Calculated properties

the Co monomer on a monolayer of Ti strained pseudomorphically to Ta(110) was studied in transition-state theory on PBEsol (remark: not checked against measurements; functionals disagree on its spin; the added element's arrangement is assumed), where its hop frequency per pathway in the easiest direction at 25 °C equals 4e+07 s⁻¹, its hop frequency per pathway in the easiest direction at 100 °C equals 3.4e+08 s⁻¹, its hop frequency per pathway in the easiest direction at 250 °C equals 4e+09 s⁻¹ and its hop frequency per pathway in the easiest direction at 400 °C equals 1.5e+10 s⁻¹.

Within transition-state theory on RPBE with r²SCAN+rVV10's prefactor, an isolated W adatom on W(110) with in-surface Pd at a concentration of 1/4 ML (remark: not checked against measurements; the added element's arrangement is assumed) is found to have a hop frequency per pathway in the easiest direction at 25 °C of 8.1e-14 s⁻¹, a hop frequency per pathway in the easiest direction at 100 °C of 1e-08 s⁻¹, a hop frequency per pathway in the easiest direction at 250 °C of 0.0066 s⁻¹ and a hop frequency per pathway in the easiest direction at 400 °C of 11 s⁻¹.

a single Ni atom adsorbed on Ti(0001) was studied in transition-state theory on r²SCAN+rVV10 with PBEsol's prefactor (remark: this method missed its lab check on barriers; only a scale, as the barrier is under 3 kT), where its hop frequency per pathway in the easiest direction at 250 °C equals 2.3e+11 s⁻¹ and its hop frequency per pathway in the easiest direction at 400 °C equals 4e+11 s⁻¹.

a single Ru atom adsorbed on Ir(111) was studied in transition-state theory on r²SCAN+rVV10 (remark: this method missed its lab check on barriers; functionals disagree on its spin), where its hop frequency per pathway in the easiest direction at 25 °C equals 1.5e+08 s⁻¹, its hop frequency per pathway in the easiest direction at 100 °C equals 1e+09 s⁻¹, its hop frequency per pathway in the easiest direction at 250 °C equals 9.4e+09 s⁻¹ and its hop frequency per pathway in the easiest direction at 400 °C equals 3.2e+10 s⁻¹.

isolated Cu_ad on Ru(0001) (biaxial tension, ε = 3%) was studied in transition-state theory on RPBE with r²SCAN+rVV10's prefactor (remark: not checked against measurements), where its hop frequency per pathway in the easiest direction at 25 °C equals 2.4e+10 s⁻¹ and its hop frequency per pathway in the easiest direction at 100 °C equals 6e+10 s⁻¹.

Within transition-state theory on RPBE with PBEsol's prefactor, a single Mo atom adsorbed on Rh(110) (remark: the same calculation in r2SCAN+rVV10 missed its lab check on barriers; the adatom is metastable, as it's lower once it enters or rearranges the surface) is found to have a hop frequency per pathway in the easiest direction at 25 °C of 1.6e+06 s⁻¹, a hop frequency per pathway in the easiest direction at 100 °C of 2.7e+07 s⁻¹, a hop frequency per pathway in the easiest direction at 250 °C of 6.8e+08 s⁻¹ and a hop frequency per pathway in the easiest direction at 400 °C of 4e+09 s⁻¹.

a single Cu adatom on Cu(110) under 3% of biaxial compression was studied in transition-state theory on r²SCAN+rVV10 (remark: not checked against measurements; the prefactor is assumed, and may be tenfold off), where its hop frequency per pathway in the easiest direction at 25 °C equals 2.8e+08 s⁻¹, its hop frequency per pathway in the easiest direction at 100 °C equals 1.9e+09 s⁻¹, its hop frequency per pathway in the easiest direction at 250 °C equals 1.7e+10 s⁻¹ and its hop frequency per pathway in the easiest direction at 400 °C equals 5.9e+10 s⁻¹.

a single Mo adatom on Mo(211) was studied in transition-state theory on PBEsol with r²SCAN+rVV10's prefactor (remark: the same calculation in r2SCAN+rVV10 missed its lab check on barriers), where its hop frequency per pathway in the easiest direction at 25 °C equals 54 s⁻¹, its hop frequency per pathway in the easiest direction at 100 °C equals 7800 s⁻¹, its hop frequency per pathway in the easiest direction at 250 °C equals 2.2e+06 s⁻¹ and its hop frequency per pathway in the easiest direction at 400 °C equals 5.2e+07 s⁻¹.